First-principles data

YB2C(201) slab [No. 55], top layer B, then B and Y
functional: r2SCAN meta-GGA
work function: 3.0 eV

intermetallic ErPdTl(11-20) slab [No. 189], top layer 2 Er, then Tl
functional: r2SCAN meta-GGA
work function: 3.7 eV

intermetallic YSc6Zr(10-10) slab [No. 187], top layer YSc, then 2 Sc
functional: r2SCAN meta-GGA
work function: 3.3 eV

intermetallic Ti3Ni4Zn(10-11) slab [No. 166], top layer Zn, then Ni
functional: r2SCAN meta-GGA
work function: 4.1 eV

intermetallic EuCdSn(10-11) slab [No. 186], top layer a half-occupied layer of Eu, then Cd
functional: r2SCAN meta-GGA
work function: 2.9 eV

neodymium copper germanide (Nd3Cu4Ge4) [No. 71], (011) surface plane, top layer Nd, then Cu and Ge
functional: r2SCAN meta-GGA
work function: 3.5 eV

intermetallic ZrMn4Al8(100) slab [No. 139], top layer Al, then Al and 4 Mn
functional: r2SCAN meta-GGA
work function: 4.4 eV

nickel cadmium nitride (Ni3CdN) [No. 221], (100) surface plane, top layer NiCd, then Ni2N
functional: r2SCAN meta-GGA
work function: 4.4 eV

Sc3Te [Cmcm], (010) surface, ending in Te over 2 Sc
functional: r2SCAN meta-GGA
work function: 3.7 eV

intermetallic FeAl2(010) slab [No. 70], top layer Al, then Fe
functional: r2SCAN meta-GGA
work function: 4.7 eV

intermetallic La2IrPd3Ga4(001) slab [No. 115], top layer La, then Pd
functional: r2SCAN meta-GGA
work function: 2.2 eV

orthorhombic Ni2Ge(001) slab, top layer Ni, then Ge
functional: r2SCAN meta-GGA
work function: 4.7 eV

MgMnVP2O8F2(01-1) slab [No. 2], top layer F, then O, Mg and F
functional: r2SCAN meta-GGA
work function: 6.0 eV

Zr2TiInN [P4/mmm], (110) surface, ending in 2 Zr over TiInN
functional: r2SCAN meta-GGA
work function: 3.4 eV

intermetallic ScZrNi4Al2(10-10) slab [No. 187], top layer 2 Al, then ZrNi2
functional: r2SCAN meta-GGA
work function: 4.1 eV

RhNiLaSbP(001) slab [No. 129], top layer Sb, then 2 Ni
functional: r2SCAN meta-GGA
work function: 4.5 eV